Calculated properties

According to HSE06 hybrid DFT, a platinum interstitial defect in 3C-gallium monophosphide has a shortest Pt–P separation, defect charge +2 of 2.32 Å, a shortest Pt–P separation, defect charge +1 of 2.30 Å and a shortest Pt–P separation, defect charge 0 of 2.34 Å.